| compound | symmetry | theory | formation energy from the elements [eV/atom] |
|---|---|---|---|
| MgZnGeO$_{4}$ | Imma | GGA-PBEsol | -2.09 |
| GeBiSbTe4 | P2_1/m | rev-vdW-DF2 | -0.15 |